DFT results

The (10-10) surface plane of PoY in Fm-3m (5.1 Å slab) was studied in r²SCAN, where its average nearest-neighbour interatomic distance equals 3.165 Å, its distance between the top and bottom atomic planes of the slab equals 4.309 Å and its shortest interatomic distance d_min equals 3.103 Å. The (100) surface plane of ZnTe (zinc telluride) in Pmmn (8.6 Å slab) was studied in r²SCAN, where its average nearest-neighbour interatomic distance equals 2.604 Å, its distance between the top and bottom atomic planes of the slab equals 6.931 Å and its shortest interatomic distance d_min equals 2.586 Å. A (10-10) film of MgLaPd2Ge2 (about 8 Å thick (on the ordered crystal's own axes), with Ni for the outermost Pd) was studied in GGA-PBEsol, where its average nearest-neighbour interatomic distance equals 2.503 Å, its distance between the outermost atomic planes equals 6.022 Å and its minimum distance d_min from a substitution site to any atom in the rest of the slab equals 2.257 Å. Within r²SCAN, the (110) surface plane of TaO2 (tantalum dioxide) in I4_1/a (3.4 Å slab) is found to have an average nearest-neighbour interatomic distance of 1.939 Å, a distance between the top and bottom atomic planes of the slab of 2.516 Å and a shortest interatomic distance d_min of 1.885 Å. The (100) surface of HfPtPdCu in I-4m2 (7.9 Å film) was studied in r²SCAN, where its average nearest-neighbour interatomic distance equals 2.725 Å, its distance between the top and bottom atomic planes of the slab equals 6.034 Å and its shortest interatomic distance d_min equals 2.679 Å. Within r²SCAN, the (110) surface plane of MnMoNbTa in F-43m (4.4 Å slab) is found to have an average nearest-neighbour interatomic distance of 2.485 Å, a distance between the top and bottom atomic planes of the slab of 2.249 Å and a shortest interatomic distance d_min of 2.430 Å. Within r²SCAN, the (010) surface plane of AgMnO4 (silver permanganate) in P2_1/c (4.2 Å slab) is found to have an average nearest-neighbour interatomic distance of 1.713 Å, a distance between the top and bottom atomic planes of the slab of 3.341 Å and a shortest interatomic distance d_min of 1.599 Å. The (010) surface of La2IrPd in Amm2 (7.9 Å film) was studied in r²SCAN, where its average nearest-neighbour interatomic distance equals 2.810 Å, its distance between the top and bottom atomic planes of the slab equals 6.201 Å and its shortest interatomic distance d_min equals 2.577 Å. The (11-20) surface of MoRu2Co in P-6m2 (8.1 Å film) was studied in r²SCAN, where its average nearest-neighbour interatomic distance equals 2.496 Å, its distance between the top and bottom atomic planes of the slab equals 6.771 Å and its shortest interatomic distance d_min equals 2.345 Å. Within r²SCAN, the (001) surface of RuRh2Pt6 in C2/m (7.8 Å film) is found to have an average nearest-neighbour interatomic distance of 2.646 Å, a distance between the top and bottom atomic planes of the slab of 6.601 Å and a shortest interatomic distance d_min of 2.610 Å. Within GGA-PBEsol, the (100) surface of VFePt2 in Pmmn (4.3 Å film) (remark: doubtful) is found to have an average nearest-neighbour interatomic distance of 2.513 Å, a distance between the top and bottom atomic planes of the slab of 2.220 Å and a shortest interatomic distance d_min of 2.508 Å. Within r²SCAN, the (101) surface plane of Ru2Y3Zn in P4/mmm (12.9 Å slab) is found to have an average nearest-neighbour interatomic distance of 2.820 Å, a distance between the top and bottom atomic planes of the slab of 11.43 Å and a shortest interatomic distance d_min of 2.647 Å. Within GGA-PBEsol, a slab model of the (001) surface of CaMgS2 (ca. 8 Å thick, in the ordered crystal's own setting, outermost Mg sites occupied by Mn) is found to have an average nearest-neighbour interatomic distance of 2.516 Å, a distance between the outermost atomic planes of 5.607 Å and a minimum distance d_min from a substitution site to any atom in the rest of the slab of 2.381 Å. The (110) surface plane of Ba2V2O7 (barium pyrovanadate) in C2/m (6.2 Å slab) was studied in HSE, where its average nearest-neighbour interatomic distance equals 1.837 Å, its distance between the top and bottom atomic planes of the slab equals 4.522 Å and its shortest interatomic distance d_min equals 1.655 Å. Within GGA-PBEsol, the (101) surface plane of Fe2RuZr3 in P4/mmm (6.0 Å slab) is found to have an average nearest-neighbour interatomic distance of 2.555 Å, a distance between the top and bottom atomic planes of the slab of 4.644 Å and a shortest interatomic distance d_min of 2.500 Å. The (010) surface plane of F8Ga2Ti in C2/m (3.4 Å slab) was studied in HSE, where its average nearest-neighbour interatomic distance equals 1.822 Å, its distance between the top and bottom atomic planes of the slab equals 2.567 Å and its shortest interatomic distance d_min equals 1.802 Å. Within GGA-PBEsol, the (0001) surface plane of Co3V in P6_3/mmc (12.0 Å slab) (remark: doubtful) is found to have an average nearest-neighbour interatomic distance of 2.401 Å, a distance between the top and bottom atomic planes of the slab of 9.971 Å and a shortest interatomic distance d_min of 2.346 Å. Within GGA-PBEsol, the (101) surface plane of Co2V2Zn in P4/mbm (9.9 Å slab) is found to have an average nearest-neighbour interatomic distance of 2.334 Å, a distance between the top and bottom atomic planes of the slab of 9.046 Å and a shortest interatomic distance d_min of 2.176 Å. The (010) surface plane of AlAsGa2Te3 in Cm (8.2 Å slab) was studied in HSE, where its average nearest-neighbour interatomic distance equals 2.497 Å, its distance between the top and bottom atomic planes of the slab equals 7.877 Å and its shortest interatomic distance d_min equals 2.401 Å. Within HSE, the (100) surface of RaAgSF in P4/nmm (8.6 Å film) is found to have an average nearest-neighbour interatomic distance of 2.558 Å, a distance between the top and bottom atomic planes of the slab of 6.699 Å and a shortest interatomic distance d_min of 2.423 Å. Within GGA-PBEsol, a slab model of the (0001) surface of Ru3Ta (≈9 Å thick, Ru → Rh substitution at the outermost Ru sites) is found to have an average nearest-neighbour interatomic distance of 2.578 Å, a distance between the outermost atomic planes of 6.489 Å and a minimum distance d_min from a substitution site to any atom in the rest of the slab of 2.608 Å. The (100) surface plane of Ag8As in I4/mmm (8.7 Å slab) was studied in r²SCAN, where its average nearest-neighbour interatomic distance equals 2.788 Å, its distance between the top and bottom atomic planes of the slab equals 7.123 Å and its shortest interatomic distance d_min equals 2.664 Å. Within r²SCAN, the (0001) surface plane of Cu3Si (tricopper silicide) in P6_3/mmc (4.1 Å slab) is found to have an average nearest-neighbour interatomic distance of 2.493 Å, a distance between the top and bottom atomic planes of the slab of 2.093 Å and a shortest interatomic distance d_min of 2.493 Å. Within r²SCAN, the (010) surface plane of Pd5Rh in Cmmm (17.4 Å slab) is found to have an average nearest-neighbour interatomic distance of 2.724 Å, a distance between the top and bottom atomic planes of the slab of 15.47 Å and a shortest interatomic distance d_min of 2.712 Å. The (11-20) surface of CoPt2Cu in R3m (8.0 Å film) was studied in r²SCAN, where its average nearest-neighbour interatomic distance equals 2.495 Å, its distance between the top and bottom atomic planes of the slab equals 6.690 Å and its shortest interatomic distance d_min equals 2.348 Å. The (11-20) surface plane of PbSnO3 (lead metastannate) in R-3 (8.2 Å slab) was studied in r²SCAN, where its average nearest-neighbour interatomic distance equals 2.090 Å, its distance between the top and bottom atomic planes of the slab equals 7.386 Å and its shortest interatomic distance d_min equals 2.003 Å. Within GGA-PBEsol, the (110) surface plane of CoMn2Sb in F-43m (4.2 Å slab) is found to have an average nearest-neighbour interatomic distance of 2.540 Å, a distance between the top and bottom atomic planes of the slab of 3.160 Å and a shortest interatomic distance d_min of 2.486 Å. Within HSE, the (11-20) surface plane of CdK2P2Rb2 in R-3m (11.6 Å slab) is found to have an average nearest-neighbour interatomic distance of 2.890 Å, a distance between the top and bottom atomic planes of the slab of 9.255 Å and a shortest interatomic distance d_min of 2.396 Å. The (101) surface plane of Hf2La2O5Se2 in I4/mmm (12.0 Å slab) was studied in HSE, where its average nearest-neighbour interatomic distance equals 2.271 Å, its distance between the top and bottom atomic planes of the slab equals 10.87 Å and its shortest interatomic distance d_min equals 1.933 Å. The (100) surface plane of Al4MgY in Immm (8.9 Å slab) was studied in r²SCAN, where its average nearest-neighbour interatomic distance equals 2.794 Å, its distance between the top and bottom atomic planes of the slab equals 6.969 Å and its shortest interatomic distance d_min equals 2.647 Å. Within r²SCAN, the (100) surface of LaCoBN in P4/nmm (5.5 Å film) is found to have an average nearest-neighbour interatomic distance of 1.856 Å, a distance between the top and bottom atomic planes of the slab of 3.685 Å and a shortest interatomic distance d_min of 1.385 Å. Within HSE, the (110) surface plane of CoCrO4 (cobalt chromate) in Cmcm (8.9 Å slab) is found to have an average nearest-neighbour interatomic distance of 1.675 Å, a distance between the top and bottom atomic planes of the slab of 7.447 Å and a shortest interatomic distance d_min of 1.592 Å.